monoclinic NaPaGeO₅ (C2/c); r2SCAN; electron density-of-states effective mass: 29 m_e; effective density of states for electrons at T = 300 K: 3.8e+21 cm^-3; energy difference between the first and second conduction bands: 0.00 eV; effective hole mass: 2.3 m_e; density of states effective mass of holes: 3.5 m_e; effective density of states in the valence band at 300 K: 1.6e+20 cm^-3
tetragonal Ag₂ZnGeTe₄ (I4̄); r2SCAN+rVV10; electron density-of-states effective mass: 0.15 m_e; effective density of states for electrons at T = 300 K: 1.5e+18 cm^-3; energy difference between the first and second conduction bands: 1.36 eV; effective hole mass: 0.36 m_e; density of states effective mass of holes: 0.41 m_e; effective density of states in the valence band at 300 K: 6.5e+18 cm^-3